{"formula": "rearranged configuration of clean monoclinic ZrO2(001) after HCl adsorption at 2.8 molecules/nm²", "case": "1.07 nm² cell", "xc": "r2SCAN+rVV10", "remark": "a rebuilt layer, which a real surface needn't reach", "mean Bader charge before the modification (surface O bonded to 1 H of the added atoms) [e]": -1.25, "mean Bader charge after the modification (surface O bonded to 1 H of the added atoms) [e]": -1.31, "mean length of the intact back bonds to Zr before the modification (surface O bonded to 1 H of the added atoms) [Å]": 1.987, "mean length of the intact back bonds to Zr after the modification (surface O bonded to 1 H of the added atoms) [Å]": 2.160}
{"formula": "hydrolytic cleavage of the silicon–nitrogen bond of the SiBN model compound SiF3-NHBH2 by H3O⁺ in aqueous acid", "case": "3 further explicit waters, etchant at 1 mol/L, associative path", "xc": "LC-ωPBE-D3(BJ)/SMD//B3LYP-D4", "remark": "this method missed its lab check; probably too high, as the hydronium must stay beside the bond", "Gibbs energy of the third intermediate relative to the separated reactants (adduct, 25 °C) [kJ/mol]": 40.6, "Gibbs energy of the fourth transition state relative to the separated reactants (Si-N breaks and H transfer, 25 °C) [kJ/mol]": 81.1, "Gibbs energy of the product complex relative to the separated reactants (25 °C) [kJ/mol]": 5.9}
{"formula": "Ru(0001), with a quarter layer of O in hcp hollows (2×2)", "case": "band of the symmetric Pt-C stretch of CH3 bonded to Pt (one mode per cell) at the reacting site after the step Pt(MeCp)Me3 → C9H15Pt* + H* (Pt(MeCp)Me3 dissociates at a C-H bond of the ring's methyl), 1.0 nm² cell", "xc": "r2SCAN+rVV10", "remark": "the product may have lower forms", "mean length of the stretching bonds [Å]": 2.052, "Cartesian force constant between the bond's two atoms (along the bond) [eV/Å²]": 10.5}
{"formula": "anosovite-type Ta3N5", "case": "vanadium substituting for Ta, on the 8f site with 6 N neighbours at a mean 2.09 Å", "xc": "DFT (r2SCAN)", "unpaired electrons (charge +4)": 0.0, "unpaired electrons (charge 0)": 0.0, "unpaired electrons (charge -1)": 1, "unpaired electrons (charge -2)": 2, "local moment on the V atom (charge -1, in its PAW sphere) [μB]": 0.88, "local moment on the V atom (charge -2, in its PAW sphere) [μB]": 1.60}
{"formula": "amorphous gallium zinc oxide with an atomic Ga:Zn ratio of 1:2", "case": "O atom (neighbours Ga at 1.84 Å (which has 4 O), Zn at 1.91 Å (3 O), Zn at 1.92 Å (4 O); 3.41 Å from the defect) at an O vacancy (charge +2; the missing O was bonded to 1 Ga and 3 Zn; nearest metals Zn at 2.3 Å, Zn at 2.8 Å, Zn at 3.3 Å, Zn at 3.3 Å and Zn at 3.6 Å)", "xc": "DFT (r2SCAN)", "remark": "such values missed their lab check; a learned potential made the glass; includes a lasting rearrangement of the glass", "quadrupole coupling C_Q of ¹⁷O [MHz]": 5.19, "field-gradient asymmetry η": 0.29}
{"formula": "cubic Y2O3", "case": "N-N pair (N_O–N_O), charge +2, C2 symmetry, atom: the other of the defect's two N, with 1 N and 3 Y as neighbours", "xc": "DFT (r2SCAN)", "on-site force constant (stiffest axis, with all other atoms held) [eV/Å²]": 54.5, "on-site force constant (middle axis, with all other atoms held) [eV/Å²]": 7.94, "on-site force constant (softest axis, with all other atoms held) [eV/Å²]": 2.96}
{"formula": "the gas-phase dissociative electron attachment e⁻ + Co(MeCp)(C4H6) → Co(MeCp)⁻ + 1,3-C4H6", "case": "ligand: butadiene", "xc": "B2GP-PLYP-D3(BJ)//ωB97X-D3(BJ)", "remark": "not checked against measurements", "thermochemical threshold energy at 0 K [eV]": 2.73}
{"formula": "cubic (zinc-blende) ZnS(110) with a 1:1 H2S:top-layer Zn ratio, one third of the H2S split to SH + H", "case": "O atom (bonded to S and Zn of the surface) of reacted O3 (split into HO2 (with H from the slab, on S) and HOS (with SH from the slab, on Zn)), coverage 0.82 per nm²", "xc": "PBEsol ΔSCF on r2SCAN+rVV10 geometries", "remark": "not checked against measurements; the surface is metastable, as it has a lower form; other products may be lower", "core-level O 1s binding-energy shift (relative to O bonded to O in gaseous O3) [eV]": -4.22}
{"formula": "α-cristobalite SiO2(101) at 4.9 Si-CH3 groups/nm²", "case": "etch step (*O)3Si(CH3) + HF(g) + HF(g) → (*O)3SiF + CH4(g) + HF(g) (HF replacing CH3, with a second HF as the proton's relay), 1.63 nm² cell", "xc": "HSE06-D3(BJ)//r2SCAN+rVV10 with a CCSD(T) cluster correction", "remark": "r2SCAN+rVV10 missed its lab check on barriers", "activation barrier (from the adsorbed state) [eV]": 2.58, "transition-state energy (relative to the separated reactants) [eV]": 1.82, "reverse barrier (from the adsorbed products) [eV]": 3.79}
{"formula": "CoPtO2", "sg": "R-3m", "case": "(0001) top surface, current along [11-20], single crystal with fully diffuse surfaces", "xc": "r2SCAN + a Boltzmann size-effect model", "remark": "not checked against measurements; its bulk resistivity comes from a calculation that missed its lab check", "thin-film resistivity at 295 K (5 nm thick) [μΩ cm]": 2.81, "thin-film resistivity at 295 K (10 nm thick) [μΩ cm]": 2.56, "thin-film resistivity at 295 K (20 nm thick) [μΩ cm]": 2.45}
{"formula": "Ge(111) surface with each topmost Ge atom bonded to one H atom", "case": "etch step (*Ge)GeCl3 + HF(g) + H2O(g) → *GeH + GeCl3F(g) + H2O(g) (HF breaking the last Ge-Ge back bond, with H2O as the proton's relay), 1.25 nm² cell", "xc": "r2SCAN+rVV10", "length of the new Ge-H bond in the product [Å]": 1.54}
{"formula": "gaseous Ti(SiH3)Cl3", "case": "name: trichloro(silyl)titanium", "xc": "binary-encounter-Bethe (BEB) theory on G0W0 levels//ωB97X-D3(BJ)", "remark": "not checked against measurements", "peak total electron-impact ionization cross section [Å²]": 18.2, "electron energy at the peak of the ionization cross section [eV]": 68}
{"formula": "alpha-Al2O3", "sg": "R-3c, #167", "case": "Ga-Y pair (Ga_Al–Y_Al), charge +1, spin 1/2, about C1 symmetry, nucleus: O with 3 Al at 1.87 to 2.00 Å, with the most spin", "xc": "r2SCAN on HSE06 geometries", "quadrupole coupling eQVzz/h of ¹⁷O [MHz]": -9.49, "net spin on the atom (in its Voronoi cell) [electrons]": 0.585}
{"formula": "wurtzite ZnO", "case": "Ag-Si pair (Ag_Zn–Si_Zn), charge +2, spin 1/2, about C1 symmetry, nucleus: Si with 4 O at 1.63 to 1.67 Å, part of the defect, 3.59 Å from the atom with the most spin", "xc": "hybrid DFT (HSE06)", "remark": "the isotropic part lacks core polarization", "isotropic ²⁹Si hyperfine coupling a [MHz]": 0.06, "axial ²⁹Si hyperfine coupling b (A∥ = a + 2b) [MHz]": -0.21}
{"formula": "tetragonal HfSiO4", "sg": "I41/amd, #141", "case": "vanadium substituting for Hf, charge -2, spin 3/2, about C2v symmetry, nucleus: Hf with 8 O at 2.06 to 2.31 Å, 3.44 Å from the atom with the most spin, mean of 2 alike", "xc": "PBEsol on HSE06 geometries", "net spin on the atom (in its Voronoi cell) [electrons]": 0.011}
{"formula": "Al(CH3CH(CH2)CH3)(CH3)* on D0₂₃-ZrAl3(110) (Al-terminated)", "xc": "rev-vdW-DF2", "remark": "some starts fell apart, so it may be short-lived", "shortest bond from adsorbate Al to surface Al [Å]": 2.66, "shortest bond from adsorbate Al to surface Zr [Å]": 2.80, "shortest bond from adsorbate C to surface Al [Å]": 2.22, "longest Al-C bond length within the adsorbate [Å]": 2.20, "longest C-C bond length within the adsorbate [Å]": 1.54}
{"formula": "Ge4Se3S", "sg": "P-1", "case": "Gd on Ge's site, an ordered alloy, on the 2i site with 1 S + 2 Se neighbours at a mean 2.53 Å", "xc": "DD-RSH-CAM + a hydrogenic model with r2SCAN's band mass", "remark": "this method missed its lab check; 4f levels left out", "transition level above valence band (+1/0) [eV]": 1.40, "transition level below conduction band (+1/0) [eV]": 0.01}
{"formula": "zinc-blende GaAs", "sg": "F-43m", "case": "Sb on Ga's site, in its lowest form at each charge", "xc": "DFT (r2SCAN)", "isotropic principal value of the elastic dipole (positive if it expands the crystal) (charge +2, Fermi level at the valence band top) [eV]": 7.7}
{"formula": "O vacancy in the interfacial region of orthorhombic Hf0.5Zr0.5O2(100) on amorphous Al2O3", "case": "2.8 Å into the orthorhombic Hf0.5Zr0.5O2 from interface 2, at a site bonded to 2 Hf + 2 Zr", "xc": "hybrid DFT (HSE06)", "remark": "one site in one model; this method missed its lab check", "transition level above valence band of orthorhombic Hf0.5Zr0.5O2 (+2/+1) [eV]": 3.81, "transition level below conduction band of orthorhombic Hf0.5Zr0.5O2 (+2/+1) [eV]": 1.75, "transition level above valence band of amorphous Al2O3 (+2/+1) [eV]": 3.28, "transition level below conduction band of amorphous Al2O3 (+2/+1) [eV]": 2.16, "transition level above valence band of orthorhombic Hf0.5Zr0.5O2 (+1/0) [eV]": 3.91, "transition level below conduction band of orthorhombic Hf0.5Zr0.5O2 (+1/0) [eV]": 1.66}
{"formula": "bare β-Si3N4 (0001) surface", "case": "N atom (bonded to 2 C and Si) of intact adsorbed SiH(NMe2)3, coverage 0.67 per nm²", "xc": "r2SCAN on r2SCAN+rVV10 geometries", "remark": "the surface is metastable, as it has a lower form; at best metastable, as a reacted form is lower", "Bader charge of N (ground state) [e]": -1.54, "Bader charge of N (with the core hole, counting its charge) [e]": -1.33, "adsorbate's gain of Bader electrons with the core hole (which overstates the charge transfer)": 0.15}
{"formula": "elementary step SiH4* → SiH3* + H* on tetragonal MoSi2(112) (Si termination) with C6H6 pre-adsorbed at 1.8 per nm²", "case": "1.65 nm² cell", "xc": "rev-vdW-DF2", "remark": "not checked against measurements; an adsorbed state may be short-lived", "reaction energy (each species adsorbed separately) [eV]": -0.65}
{"formula": "HCHO* → HCO* + H* on Ir(111) precovered with 2.9 CH2CHCH2/nm²", "case": "1.03 nm² cell", "xc": "rev-vdW-DF2", "remark": "this method missed its lab check on clean surfaces' barriers; any barrier to entering the layer is left out; the saddle is mainly another motion than the bond's breaking", "energy of the transition state relative to the gas-phase reactant [eV]": -0.94}
{"formula": "hydroxylated hexagonal La2O3(0001), with 10.0 OH per nm²", "case": "band of the Hf-O stretch of OH bonded to Hf and two La (mixed with the skeletal bend at La bonded to eight O; one mode per cell) at the reacting site after the step O-HfCl3* + H2O → O-HfCl2(OH)* + HCl (earlier: HfCl4 binds at O-H and loses Cl as HCl), 1.2 nm² cell", "xc": "r2SCAN+rVV10", "remark": "one of several forms of this termination; the product may have lower forms", "mean length of the stretching bonds [Å]": 2.098, "Cartesian force constant between the bond's two atoms (along the bond) [eV/Å²]": 7.4}
{"formula": "amorphous gallium zinc oxide with an atomic Ga:Zn ratio of 2:1", "case": "Zn atom (bonded to 4 O; 3.41 Å from the defect) at an O vacancy holding one H (charge +1; as H on metal; the missing O was bonded to 3 Ga; nearest metals Ga at 1.6 Å, Ga at 2.7 Å, Ga at 3.2 Å, Ga at 3.4 Å and Zn at 3.4 Å)", "xc": "HSE06 on r2SCAN geometries", "remark": "such values missed their lab check; a learned potential made the glass", "quadrupole coupling C_Q of ⁶⁷Zn [MHz]": 21.6}
{"formula": "monoclinic HfO2", "case": "Al-Ta pair (Al_Hf–Ta_Hf), charge +1, spin 1/2, about C1 symmetry, nucleus: Hf with 7 O at 2.03 to 2.28 Å, 2.28 Å from the atom with the most spin", "xc": "hybrid DFT (HSE06)", "remark": "a lower, rearranged state exists; the isotropic part lacks core polarization", "principal ¹⁷⁷Hf hyperfine value (smallest in size) [MHz]": -13.5, "principal ¹⁷⁷Hf hyperfine value (middle in size) [MHz]": -14.2, "principal ¹⁷⁷Hf hyperfine value (largest in size) [MHz]": -16.1}
{"formula": "MoS2", "case": "recoiling S atom, 2H polytype, bonded to 3 Mo, 150-atom cell at 0 K, at r2SCAN+rVV10's lattice, kicked along [0.8 -1 0.2 -0.14], 60° from pointing at a bonded neighbour, on a line that passes 1.4 Å from the S atom 2.8 Å ahead, one trajectory after a recoil of 13.1 eV", "xc": "r2SCAN molecular dynamics", "time of the highest potential energy [fs]": 100.2, "distance of the struck atom from its site (at the highest potential energy) [Å]": 4.14, "closest Mo-Mo approach in the cell [Å]": 2.94, "closest Mo-S approach in the cell [Å]": 2.08, "closest S-S approach in the cell [Å]": 1.80}
{"formula": "bare Ni(111)", "case": "ordered monolayer of the phosphonic acid C12H27O3P (R-PO(OH)2 → RPO3H* + ½ H2, R = dodecyl)", "xc": "rev-vdW-DF2", "remark": "not checked against measurements; a small difference, which magnifies errors", "reaction energy per added molecule (on going from 3.21 to 3.85 per nm², negative if favourable) [eV]": -2.1, "reaction energy per added molecule (on going from 3.85 to 4.81 per nm², negative if favourable) [eV]": -2.8}
{"formula": "cubic Al3Sc", "sg": "Pm-3m, #221", "case": "L12 structure, in shear on (111) along [-1-12], other stresses relaxed", "xc": "DFT (r2SCAN)", "volume change (at 1.4% shear strain) [%]": 0.0, "volume change (at 3.5% shear strain) [%]": 0.1, "volume change (at 7% shear strain) [%]": 0.4, "volume change (at 10.5% shear strain) [%]": 0.9, "volume change (at 14% shear strain) [%]": 1.7, "volume change (at 17.5% shear strain) [%]": 2.6}
{"formula": "elementary step SiCl2I2* → SiClI2* + Cl* on the Si-terminated (210) surface of HfSi (cell with b < c < a)", "xc": "RPBE//rev-vdW-DF2", "remark": "a pose with a barely broken bond is lower; it probably has a faster way to split", "activation barrier from the adsorbed reactant [eV]": 0.20}
{"formula": "short-circuited TaC(111)/wz-Al0.75Y0.25N(0001)/TaC(111) heterostructure with each electrode terminated by its Ta plane", "case": "8 cation planes thick, ordered alloy with zigzag chains of the rarer cation, rock-salt TaC strained to fit the film, abrupt single-domain model", "xc": "PBEsol with a finer k-mesh on r2SCAN+rVV10 geometries", "remark": "the same calculation in HSE06 missed its lab check; the electrode is strained by up to 6.2%", "electron barrier (interface that the polarization points away from) [eV]": 0.63, "electron barrier (interface that the polarization points toward) [eV]": 0.88, "hole barrier (interface that the polarization points away from) [eV]": 2.10, "hole barrier (interface that the polarization points toward) [eV]": 1.85}
{"formula": "Al(001)/P4mm-PbTiO3(001)/Al(001) junction in short circuit", "case": "16 cation planes thick, ending in TiO2 below and PbO above, fcc Al strained to fit the film, abrupt single-domain model, polarized toward the top interface, planes counted from the interface that the polarization points away from", "xc": "r2SCAN+rVV10", "remark": "not checked against measurements", "mean cation Bader charge in cation plane 13 [e]": 2.28, "mean cation Bader charge in cation plane 14 [e]": 1.42, "mean cation Bader charge in cation plane 15 [e]": 2.28, "mean cation Bader charge in cation plane 16 [e]": 0.85}
{"formula": "polar Pca2_1 HfO2(001) slab between the (110) faces of two molybdenum electrodes shorted together", "case": "8 cation planes thick, bcc Mo strained to fit the film, abrupt single-domain model, polarization counted from cubic fluorite, with 1/2 O removed for each outermost cation at its top interface, polarized away from the top interface, at the interface that the polarization points toward", "xc": "r2SCAN+rVV10", "remark": "not checked against measurements", "areal density of contacts from the film's O to the electrode's Mo [per nm²]": 8.9, "shortest length of contacts from the film's O to the electrode's Mo [Å]": 2.07, "mean length of contacts from the film's O to the electrode's Mo [Å]": 2.14, "areal density of contacts from the film's Hf to the electrode's Mo [per nm²]": 28.0, "shortest length of contacts from the film's Hf to the electrode's Mo [Å]": 2.81, "mean length of contacts from the film's Hf to the electrode's Mo [Å]": 3.22}